DFT results

Crystal; Symmetry; System; Theory; Remark; Calculated band gap [eV]
triclinic C10H5Cl2NO2; P-1; at 2 GPa; GW (G0W0 from r²SCAN); -; 4.78
triclinic C24H20ClNO2Te2; P-1; -; HSE06+D3(BJ); -; 1.37
monoclinic SnPtO4; P2/m; -; HSE06; -; 1.76
Mg2AgAlTe4; I-42m; -0.5% biaxial strain in the (100) plane; BEEF-vdW; -; 1.71
trigonal GaSnO3; P-31m; -; r²SCAN+D3(BJ); -; 2.09
orthorhombic LuTaO4 (lutetium orthotantalate); Cmc2_1; -; optPBE-vdW; -; 3.58
orthorhombic Mo2IrPt5; Amm2; -1% biaxial strain in the (001) plane; SOGGA; -; 0.00
rhombohedral ZnSb2Te; R3m; -; LDA; doubtful: the gap is so narrow that the bands may be crossed or inverted; 0.04
tetragonal Ba2FePbO6; P4/mmm; -; HSE06; -; 0.00
trigonal Cr2Ru; P-3m1; -; r²SCAN; doubtful; 0.00
monoclinic Cu2GaMnSe4; C2; -; HSE06; -; 0.00
trigonal Nb3S4Se2; P3m1; -; rSCAN; -; 0.00